{"compound": "freestanding (111)-oriented HfO2 thin film 5 cation layers thick, cut from the ferroelectric orthorhombic Pca2_1 phase", "system": "polar axis c, in-plane lattice relaxed, with areas as cut, with 1 × (OH⁻ added on the positive face and H⁺ added on the negative face) per 45 Å² cell", "method": "LDA on r2SCAN+rVV10 geometries", "remark": "not checked against measurements", "surface energy (mean of both faces, relative to the crystal and free H2O at 0 K) [J/m2]": 1.03, "energy above the monoclinic bulk (space group P21/c), with H2O referenced to the free molecule at 0 K [meV per cation]": 338.7, "E_rel of the parent crystal (reference: bulk monoclinic P21/c) [meV per cation]": 48.6, "reaction energy relative to the bare film per pair of charges added to the surfaces, with uptake of H2O (negative if favorable) [eV]": -3.123}
{"compound": "a free-standing (010) film of 6 cation layers cut from polar orthorhombic (Pca21) ZrO2", "system": "polar axis c, with 2 × (O replaced by 2 F) on each face per 27 Å² cell", "method": "r2SCAN on r2SCAN+rVV10 geometries", "remark": "not checked against measurements; it may have no barrier to the lower form; only metastable", "surface energy (mean of both faces, relative to the crystal and free HF and H2O at 0 K) [J/m2]": -1.14, "energy above the monoclinic bulk (space group P21/c), with HF and H2O referenced to the free molecules at 0 K [meV per cation]": -268.6, "reaction energy ΔE_r of the pristine film with HF, releasing H2O, per O replaced by 2 F (negative if favourable) [eV]": -2.514, "magnitude of the vacuum potential step across the slab [eV]": 1.82}
{"compound": "slab model of the monoclinic Hf0.5Zr0.5O2 (010) surface (P21/c, free-standing, 3 cation layers)", "system": "Hf and Zr in alternate planes, bare", "method": "HSE06 on r2SCAN+rVV10 geometries", "remark": "not checked against measurements; it may have no barrier to the lower form; only metastable", "surface energy (mean of both faces) [J/m2]": 1.99, "relative energy with the bulk monoclinic (P21/c) phase set to zero [meV per cation]": 1101.2, "magnitude of the vacuum potential step across the slab [eV]": 0.33}